First-principles data

Formula	Symmetry	Case	Theory	Result
MnCo5Ga4	No. 123	-	r²SCAN	site magnetic moment (max.) 3.31 μB; magnetisation μ_0M 0.48 T; spin polarization ratio at the Fermi energy (absolute value) 12 %; energy advantage of parallel spin alignment over the best alternative arrangement 6 meV per magnetic atom
Li3Sr2Ge5	No. 72	(031) surface	r²SCAN	E_vac − E_F 3.18 eV